* MoPdPt in Cmmm, (1+1) SL: HSE03 volume 14.9 Å³/atom
* AgCo<sub>3</sub>NbTa in R3m: PBEsol+DMFT largest lasting moment of a d shell in the paramagnet 0.322 μB, largest instantaneous moment of a d shell 1.778 μB, mass enhancement of the quasiparticles 1.406
* Ge<sub>2</sub>TaTiV<sub>2</sub> in P4mm: PET-OMat-S (machine-learned potential) shear modulus (Hill average) 55.75 GPa, Young's modulus (Hill average) 150.7 GPa, elastic constant C11 205.3 GPa, elastic constant C12 193.3 GPa, elastic constant C13 99.21 GPa, elastic constant C33 324.6 GPa
* CrFeNi8 in P4/n, 2 + 2 superlattice: SevenNet-l3i5 (machine-learned potential) bulk modulus 200 GPa
* AgLiMgY in F-43m, (1+1) SL: DFT (PBEsol) density of states within about 0.4 eV of the Fermi level 0.829 states/eV per atom
* Al<sub>2</sub>LuNi in Cmcm: vdW-DF-C09 density of states within about 0.4 eV of the Fermi level 0.425 states/eV per atom
* CuAuSn in I4/mmm: r2SCAN meta-GGA lattice constant a 4.120 Å, lattice constant c 12.79 Å, density 11.60 g/cm³, mean distance to the nearest neighbour 2.685 Å, mean distance from Au to its 9 nearest neighbours 2.786 Å
* ordered Cs<sub>0.5</sub>Rb<sub>0.5</sub>CdSb in P4mm: optB88-vdW elastic Debye temperature 135.5 K
* Ga<sub>2</sub>Np in P6/mmm: HSE12s theoretical band gap 0.00 eV
* Ga2AlInPAs3 in Pm, 3 + 3 superlattice: DFT (PBEsol) volume 23.4 Å³/atom
* Ba3SSe2 in P-3m1: r2SCAN meta-GGA energy of formation -2.40 eV/atom
* EuHLiTe in P4/nmm: r2SCAN meta-GGA (remark: doubtful: the gap is so narrow that the bands may be inverted) hole mass (harmonic mean over directions) 5.624 m_e
* MnNi<sub>6</sub>Sn in P4/mmm, (2+2) SL: DFT (PBEsol) density of states within about 0.4 eV of the Fermi level 0.992 states/eV per atom, spin polarisation near the Fermi level 7.78 %, largest spin moment on one atom 3.121 μB, magnetocrystalline anisotropy (positive for an easy axis) 0.000 meV/atom, magnetocrystalline anisotropy per volume (positive for an easy axis) 0.005 MJ/m³, orbital moment of the most magnetic element 0.015 μB
* CaO<sub>3</sub>SrV in P2/c, (2+2) SL: HSE06 hybrid DFT (remark: not the ground state) largest spin moment on one atom 2.410 μB
* BaSrFe2Co2P4 in C222, 1 + 1 superlattice: r2SCAN meta-GGA density of states within about 0.4 eV of the Fermi level 0.434 states/eV per atom
* Rh<sub>6</sub>SbTa in P4/mmm, (1+1) SL: SevenNet-0 (machine-learned potential) energy of formation -0.46 eV/atom